Simulation summary

At the GGA-PBEsol level, rhombohedral La4AgZn2Al in #166 shows a DOS within ~0.2 eV of EF of 0.970 states/eV per atom, a polycrystalline shear modulus in the Voigt-Reuss-Hill approximation of 23.23 GPa, an E_Hill of 60.97 GPa, an elastic tensor component C11 of 95.23 GPa, an elastic tensor component C12 of 37.81 GPa and an elastic tensor component C13 of 29.26 GPa.
According to HSE, the (11-20) rhombohedral ScInO surface in #166 (film thickness 10.3 Å) has a DOS within ~0.2 eV of EF of 0.246 states/eV per atom.